When BeZnS2 (Pmc21) is calculated with HSEsol, the computed band gap is 4.24 eV.

When Sc2IrCu (Fm-3m) ((110)-plane biaxial strain: +1.6%) is calculated with HSE06, the density of states within about 0.2 eV of the Fermi level is 0.447 states/eV per atom, the mean Fermi velocity is 5.677 10⁵ m/s, the energy relative to the unstrained cell is 5.178 meV/atom and the mean in-plane stress, positive in tension is 2.904 GPa.

We ran PBEsol on InHCl (I4/mmm) (remark: without LO-TO splitting) and found that its top optical phonon is 4126 cm-1.

When ordered RbCuS0.5Se0.5 (Amm2) (at the lattice parameters of Cs2Cu2SSe) is calculated with r²SCAN, the static permittivity is 9.5.